scission of surface-bound CCHCHC(CH)CHC into surface-bound CCHCHCCHC and CH on Ru(0001) by optB88-vdW//rev-vdW-DF2 (remark: not checked against measurements) -> ΔE of reaction with adsorbates at infinite separation -0.47 eV
the reaction NH3* + O* → NH2* + OH* on Ir(111) by rev-vdW-DF2 (remark: not checked against measurements) -> ΔE of reaction with adsorbates at infinite separation 0.56 eV
the reaction CHCCC* → CHC* + C2* on Mo(110) by rev-vdW-DF2 (remark: not checked against measurements) -> ΔE of reaction with adsorbates at infinite separation -0.93 eV
loss of one O atom from adsorbed HCOOH to the W(110) surface, leaving CHOH* and O* by rev-vdW-DF2 (remark: not checked against measurements) -> ΔE of reaction with adsorbates at infinite separation -1.23 eV
elementary step AlH(CH3)Cl* → AlH(CH3)* + Cl* at the Al/Ni-terminated (110) surface of NiAl by optB88-vdW//rev-vdW-DF2 (remark: this method puts whole depositions too far uphill) -> ΔE of reaction with adsorbates at infinite separation 0.48 eV
reaction Al(hfac)(CH3)* → Al(hfac)* + CH3* on Rh(111), hfac: hexafluoroacetylacetonate by rev-vdW-DF2 (remark: this method puts whole depositions too far uphill) -> ΔE of reaction with adsorbates at infinite separation 0.48 eV
clean Si(001)-2×1, reaction SiH3CH3(g) → SiH2CH3* + H* (dissociative adsorption) at neighbouring atoms of two dimers in one row (bare Ge and bare Ge), 2.36 nm² cell by HSE06-D3(BJ)//r2SCAN+rVV10 (remark: not checked against measurements; a state with two lone dangling bonds may have a lower, spin-polarized form) -> reaction energy relative to the separated reactants -1.69 eV
fragmentation of surface-bound CNH2 into surface-bound NH2 and a carbon adatom on the silicon-terminated (011) face of MnP-type RhSi (axes chosen so that b < a < c) by optB88-vdW//rev-vdW-DF2 (remark: not checked against measurements) -> ΔE of reaction with adsorbates at infinite separation -0.02 eV
borophosphosilicate glass with three B and two P to 14 Si (modelled as Si28B6P4O75), reaction Si-O + H2 → Si-H + H-O of one molecule with one Si-O bond, mean over 3 typical bonds by r2SCAN+rVV10 (remark: this method missed its lab check on reaction energies; the glass is a bond-switching model) -> energy of reaction from the separated gas molecule and glass, negative when energetically favored 1.32 eV
amorphous HfO2 with 6.7 OH per nm², reaction O-H* + Hf(NMe2)4 → O-Hf(NMe2)3* + HNMe2 (Hf(NMe2)4 = tetrakis(dimethylamido)hafnium) at a full inhibitor layer of benzenethiol (bound by PhSH + OH* → C6H5S* + H2O; 4.2 per nm²), 1.19 nm² cell by ωB97M-V//r2SCAN+rVV10 (remark: not checked against measurements; a surface atom is drawn up, over an unknown barrier; one patch of a glass that a learned potential made) -> ΔE_rxn (separated reactants → adsorbed products) 0.97 eV
amorphous SiO2 with 4.1 OH per nm², reaction O-H* + Ru(PhEt)(Et-chd) → O-Ru(PhEt)(Et-chd·H)* (Ru(PhEt)(Et-chd) = (1-ethyl-1,4-cyclohexadiene)(ethylbenzene)ruthenium) at a full inhibitor layer of acetic acid (bound by AcOH + OH* → C2H3O2* + H2O; 3.4 per nm²), 1.45 nm² cell by r2SCAN+rVV10 (remark: not checked against measurements; a spectator ligand has slipped on or left its metal; one patch of a glass that a learned potential made; the slab has a lower form) -> ΔE_rxn (separated reactants → adsorbed products) 1.04 eV
elementary step CHC* → C2* + H* at the N/Ti-terminated (100) surface of TiN by RPBE//rev-vdW-DF2 (remark: not checked against measurements) -> ΔE of reaction with adsorbates at infinite separation 1.72 eV